First-principles data

Calculations on a surface C atom (bonded to 3 H, and to C of the adsorbate; 1.7 Å above the adsorbate-free surface's top heavy atom) beside reacted butanal (turned into C5H11O (with CH3 from the slab, on Si)) on amorphous SiO2 with 2.1 OSiMe3 and 2.1 OH per nm² (coverage 0.69 per nm²) with PBEsol ΔSCF on r2SCAN+rVV10 geometries (remark: its lab check passed, but had no case like this; one small patch, and a learned potential made the glass; the surface is metastable, as it has a lower form; other products may be lower) yield a C 1s BE (vs. E_vac of the adsorbate-free surface, one-point calibration to experiment) of 289.60 eV.
With r2SCAN ΔSCF on r2SCAN+rVV10 geometries, we obtain for a C atom (in C6H15O3Ti; bonded to H, O and 2 C; one of 2 alike) of the adsorbed product of the step O-Ti(OiPr)3* + H2O → O-Ti(OH)(OiPr)2* + iPrOH (earlier: Ti(OiPr)4 binds at O-H and loses OiPr as iPrOH) on monoclinic HfO2(-111) hydroxylated to 2.3 bridged and 2.3 terminal OH groups/nm² (adsorbed at a surface density of 0.76 × 10¹⁴ per cm²) (remark: its lab check passed, but had no case like this; the product may have lower forms) a C 1s BE (vs. E_vac of the adsorbate-free surface, one-point calibration to experiment) of 291.31 eV.
With r2SCAN ΔSCF on r2SCAN+rVV10 geometries, we obtain for a C atom (in C6H14AlO2; bonded to H, O and 2 C; one of 2 alike) of the adsorbed product of the step O-H* + Al(OiPr)3 → O-Al(OiPr)2* + iPrOH on hydroxyl-terminated α-Al2O3(0001) at a bridging OH coverage of 15.3 nm⁻² (adsorbed at a surface density of 0.73 × 10¹⁴ per cm²) (remark: its lab check passed, but had no case like this; the product may have lower forms) a C 1s BE (vs. E_vac of the adsorbate-free surface, one-point calibration to experiment) of 290.18 eV.
Calculations on a C atom (in C9H17N2Zr; bonded to 3 H and N; one of 4 alike) of reacted ZrCp(NMe2)3 (split into C9H17FN2Zr (with F from the slab, on F) and C2H6N (on Si)) on dimerized Si(100) (2×1) with a monolayer of F, one on each dimer atom (adsorbed at a surface density of 0.85 × 10¹⁴ per cm²) with PBEsol ΔSCF on r2SCAN+rVV10 geometries (remark: its lab check passed, but had no case like this; other products may be lower) yield a C 1s BE (vs. E_vac of the adsorbate-free surface, one-point calibration to experiment) of 291.17 eV.